Within ωB97M-V//r2SCAN+rVV10, the reaction O-Ga(NMe2)2* + H2O → O-Ga(NMe2)(OH)* + HNMe2 (co-reactant's ligand exchange; following O-H* + Ga(NMe2)3 → O-Ga(NMe2)2* + HNMe2; the grafted Ga is bonded to one O and one OH of the surface) on OH-terminated β-Ga₂O₃(010) with 5.8 terminal OH/nm² plus 5.8 bridging OH/nm² (1.37 nm² cell) (remark: r2SCAN+rVV10 missed its lab check on barriers; a higher saddle may lie on the way; the saddle covers only a later part of the step; the saddle covers only part of the step) is found to have an Eb,rev referenced to the adsorbed products of 0.63 eV.
Within r2SCAN+rVV10, the reaction SiH2Cl* → SiH2* + Cl* (decomposition of an adsorbed fragment; the group's Cl moves to a surface Si atom that is three or more bonds from its site, and its Si atom bonds to a surface Si atom that is two bonds from its site) at the two atoms of one dimer (Si-SiH2Cl and Si-Cl) on otherwise clean Si(001)-2×1, with one Ge atom just under the site (2.36 nm² cell) (remark: this method missed its lab check on barriers; a state with two lone dangling bonds may have a lower, spin-polarized form; the reference surface relaxed to a lower form) is found to have a reverse activation barrier Ea(rev) of 1.20 eV.
Within HSE, a near-interface Si dangling bond with three O back-bonds at SiO₂/Si-strained Si₀.₇₅Ge₀.₂₅(001) (3.6 Å into the amorphous SiO2 from interface 2, total charge 0, reaction: Si• + NH3 → Si-NH2 + H) (remark: one path at one site in one model; the bonds that change differ from those named; more than one step, with one saddle converged; the products have a lower arrangement; not checked against measurements) is found to have a backward barrier of 0.20 eV.
unsaturated Si bond on an Si atom bonded to one Ge, one O and one Si near the interface of HfO₂/SiO₂ on Si₀.₇₅Ge₀.₂₅(001) with the in-plane lattice constant of Si (0.6 Å into the Si0.75Ge0.25 from interface 1, the upper (001) face of Si0.75Ge0.25 against SiO2, total charge 0, reaction: Si• + H2O → Si-OH + H) was studied in HSE (remark: one path at one site in one model; the released atom ends up bonded, not free; an end point may not be fully relaxed; the path dips below its end; the products have a lower arrangement; not checked against measurements), where its backward barrier equals 0.60 eV.
The etch step O3(g) → O (on 1 S) + O2 (near the surface, with no covalent bond to it) (O3 breaking its O-O bond) on MoS₂ in monolayer form (1.40 nm² cell) was studied in RPBE//r2SCAN+rVV10 (remark: not checked against measurements; a spin crossing wasn't calculated; its electronic state is in doubt), where its barrier height for the reverse reaction equals 2.50 eV.
Within rev-vdW-DF2//r2SCAN+rVV10, the etch step *TiCl2 + HF(g) → *TiCl2-F + H (on 1 O), where F is shared with Ti (HF splitting its H-F bond) on rutile TiO₂(110) slab chlorinated to 2.6 terminal Cl and 2.6 bridging Cl per square nanometer (at a site where one Ti atom starts bonded to O at 1.83, O at 1.84, O at 1.96, O at 2.01, Cl at 2.47, Cl at 2.50 Å, 1.15 nm² cell) (remark: not checked against measurements; a higher saddle may lie on the way; includes the strain of a crowded layer; other bonds change too; sensitive to the slab's thickness; the product isn't quite the equation's; the saddle covers only a later part of the step; the saddle covers only part of the step) is found to have a barrier height for the reverse reaction of 1.08 eV.
Within r2SCAN+rVV10, the reaction O-H* + MnCp2 → O-Mn(C5H5)* + CpH (first ligand exchange) on hydroxyl-terminated α-Al₂O₃(0001), 15.3 bridging OH per nm² (1.37 nm² cell) (remark: this method missed its lab check on barriers; a higher saddle may lie on the way; a spin crossing wasn't calculated; the saddle covers only a later part of the step; the saddle covers only part of the step) is found to have an Eb,rev referenced to the adsorbed products of 0.11 eV.
regular bond between two germanium atoms near the Ge(001)/GeO₂ interface (1.1 Å into the Ge from interface 1, total charge 0, reaction: Ge-Ge + HCl → Ge-Cl + H-Ge) was studied in r²SCAN (remark: one path at one site in one model; may include a change elsewhere in the stack; an end point may not be fully relaxed; the path dips below its end; not checked against measurements), where its backward barrier equals 0.54 eV and its reaction energy (negative = exothermic) equals 1.30 eV.
Within r2SCAN+rVV10, the reaction BH3(g) → BH2* + H* (dissociative adsorption) at the two atoms of one dimer (bare Si and bare Si) on Si(001)-(2×1):Br surface, apart from the reacting sites (2.36 nm² cell) (remark: this method missed its lab check on barriers; a higher saddle may lie on the way; the saddle covers only a later part of the step; the saddle covers only part of the step) is found to have a reverse activation barrier Ea(rev) of 0.05 eV.
A Si dangling bond (backed by three Si, a centre of the Pb family) near the interface of Si(001)/SiO₂ interface (0.9 Å into the Si from interface 1, total charge 0, reaction: Si• + H2 → Si-H + H) was studied in HSE (remark: one path at one site in one model; the released atom ends up bonded, not free; the products have a lower arrangement; this method missed its lab check), where its backward barrier equals 0.40 eV and its reaction energy (negative = exothermic) equals 0.11 eV.
Within rev-vdW-DF2//r2SCAN+rVV10, the etch step (*N)2SiF2 + H2O(g) → (*N)SiF2(OH) + *NH (H2O breaking the Si-N back bond; once the site has reacted with 1 HF; the site also has a dative bond to *NH2) on β-Si₃N₄(0001) with a mixed termination of 6.0 NH and 6.0 F per nm² (1.50 nm² cell) (remark: r2SCAN+rVV10 missed its lab check on barriers; a higher saddle may lie on the way; a lower path may exist; other bonds change too) is found to have a backward barrier of 1.79 eV.
The reaction O-Si(OEt)3* + H2O → O-Si(OH)(OEt)2* + EtOH (co-reactant's ligand exchange; following O-H* + Si(OEt)4 → O-Si(OEt)3* + EtOH; the grafted Si is bonded to two O of the surface) on hydroxylated (1̄11) surface of monoclinic HfO₂, bearing 2.3 terminal and 2.3 bridging OH groups per square nanometre (1.31 nm² cell) was studied in r2SCAN+rVV10 (remark: this method missed its lab check on barriers; a higher saddle may lie on the way; other bonds change too; the barrier may be largely the molecule's release from another site), where its Eb,rev referenced to the adsorbed products equals 0.47 eV.
The reaction N-H* + SiH2(NEt2)2 → N-SiH2(NEt2)* + HNEt2 (first ligand exchange) on TiN(111), with a full layer of NH in the places of the next N (0.93 nm² cell) was studied in r2SCAN+rVV10 (remark: this method missed its lab check on barriers; a higher saddle may lie on the way; crowded by its periodic images; the by-product is still bonded), where its Eb,rev referenced to the adsorbed products equals 0.14 eV.
a Ge dangling bond (backed by three Ge) near the interface of HfO2 on Ge(001) (0.7 Å into the Ge from interface 2, the lower (001) face of Ge against HfO2, total charge 0, reaction: Ge-H + H′2 → Ge-H′ + HH′) was studied in HSE (remark: one path at one site in one model; an end point may not be fully relaxed; more than one step, with one saddle converged; not checked against measurements), where its backward barrier equals 1.25 eV.
Within r²SCAN, a near-interface Ga dangling bond with three N back-bonds at SiO₂ on both polar faces of GaN (0.7 Å into the GaN from interface 1, the Ga face, (0001), of GaN against SiO2, total charge 0, reaction: among the atoms of Ga-H + HF, a step that breaks Ga-H and F-H and forms Ga-F, Ga-H and H-H) (remark: one path at one site in one model; a more direct path may be much lower; an end point may not be fully relaxed; the path dips below its end; not checked against measurements) is found to have a backward barrier of 0.10 eV.
Within HSE06-D3(BJ)//r2SCAN+rVV10 with a CCSD(T) cluster correction, the etch step (*O)SiF3 + HCl(g) + NH3(g) → *OH + NH3(g) + SiClF3(g) (HCl breaking the last Si-O back bond, with NH3 as the proton's relay; once the site has reacted with 2 HF) on single-silanol-terminated (101) surface of α-cristobalite SiO₂ with a hydroxyl density of 4.9 nm⁻² (1.63 nm² cell) (remark: r2SCAN+rVV10 missed its lab check on barriers; a higher saddle may lie on the way; the saddle covers only a later part of the step; the saddle covers only part of the step) is found to have a reverse activation barrier measured from an intermediate state of 0.50 eV.
The etch step (*O)SiF3 + HCl(g) → *OH + SiClF3(g) (HCl breaking the last Si-O back bond; once the site has reacted with 2 HF; the site also has a dative bond to *NH2) on non-crystalline Si₂N₂O with functional groups at areal densities of 1.7 nm⁻² (NH₂), 3.4 nm⁻² (OH) and 3.4 nm⁻² (NH) (at the Si that starts bonded to F at 1.64, F at 1.64, F at 1.67, N at 1.75 and O at 1.77 Å, whose 1.77 Å bond breaks, 1.18 nm² cell) was studied in RPBE//r2SCAN+rVV10 (remark: r2SCAN+rVV10 missed its lab check on barriers; a higher saddle may lie on the way; its edge-sharing tetrahedra may be unusually reactive; one patch of a glass that a learned potential made; one site of one small amorphous model; the by-product is still bonded; the reference surface relaxed to a lower form; the surface is metastable, as it has a lower form), where its reverse activation barrier with respect to the adsorbed final state equals 2.10 eV.
Within HSE, an Si2N• center near the Si₂N₂O/Si(001) interface (0.9 Å into the amorphous Si2N2O from interface 1, total charge +1, reaction: N-H → bare N + H in a nearby bond) (remark: one path at one site in one model; the atom ends bonded to another, not bare; an end point may not be fully relaxed; not checked against measurements) is found to have a backward barrier of 0.58 eV.
The reaction AsH3(g) → AsH2* + H* (dissociative adsorption) at the two atoms of one dimer (bare As and bare As) on clean AlAs(001) c(4×4)β (the dimer is the middle one of its block, 1.28 nm² cell) was studied in RPBE//r2SCAN+rVV10 (remark: r2SCAN+rVV10 missed its lab check on barriers; other bonds change too), where its reverse activation barrier Ea,r equals 0.38 eV.
Within HSE06-D3(BJ)//r2SCAN+rVV10, the etch step *Mg + *OH + HCl(g) + H2O(g) → *Mg-Cl + H2O(g) + H2O(g) (HCl turning OH into H2O, with H2O as the proton's relay) on MgO(111) after hydroxylation, with a bridging OH density of 13.1 nm⁻² (0.91 nm² cell) (remark: not checked against measurements; a higher saddle may lie on the way; a lower path may exist; the saddle covers only a later part of the step; the saddle covers only part of the step; the saddle may be that of another motion) is found to have a reverse activation barrier measured from an intermediate state of 0.41 eV.
A Si dangling bond (backed by three Si, a model of the Pb1 centre) near the interface of Si4O5N2 on Si(001) (1.0 Å into the Si from interface 2, total charge +1, reaction: Si-H → H in one of that atom's back bonds) was studied in HISS (remark: one path at one site in one model; the bonds that change differ from those named; the same calculation in HSE06 missed its lab check), where its backward barrier equals 0.51 eV.
The reaction Ti(NMe2)4 → Ti(NMe2)3* + NMe2* (dissociative adsorption) on clean (110) surface of InAs (1.57 nm² cell) was studied in RPBE//r2SCAN+rVV10 (remark: r2SCAN+rVV10 missed its lab check on barriers; a higher saddle may lie on the way; the saddle covers only a later part of the step; the saddle covers only part of the step), where its reverse activation barrier Ea(rev) equals 0.22 eV.
Within HISS, an O vacancy near the interface of orthorhombic HfO2(100) on amorphous SiO2 (3.0 Å into the orthorhombic HfO2 from interface 1, total charge 0, reaction: among the atoms of the O vacancy + H2, a step that breaks Hf-H and forms Hf-H and Hf-H) (remark: one path at one site in one model; a more direct path may be much lower; a doubtful saddle; no saddle lies above both ends; not checked against measurements) is found to have a backward barrier of 0.67 eV.
Within HISS, O vacancy near the amorphous Al₂O₃/amorphous SiO₂ interface (6.1 Å into the amorphous SiO2 from interface 1, total charge 0, reaction: among the atoms of Si-Si + HF, a step that breaks F-H and forms Si-H and Si-F) (remark: one path at one site in one model; a more direct path may be much lower; may include a change elsewhere in the stack; not checked against measurements) is found to have a backward barrier of 4.51 eV.